Calculated properties

According to EAM (force field), the (112̄0) surface plane of AlCu₂Ag₂ (R3m) (7.0-Å-thick slab) has a surface energy σ of 1.26 J/m².
According to PBEsol, the (1 0 0) surface plane of AlB₂N₂P (Imm2) (5.3-Å-thick slab) has an ionization potential of 4.40 eV.
According to EAM (force field), the (101̄0) surface plane of hcp Au (20.2-Å-thick slab) has a surface energy σ of 1.28 J/m². Experimentally, Au (Fm-3m) has a mean surface energy of 1.4 J/m² (solid-vapor).
According to PBE, ZrHfO4 (P-4m2) has a calculated widest DOS gap near the Fermi level EF of 4.342 eV and a calculated HOMO-LUMO gap of 4.342 eV.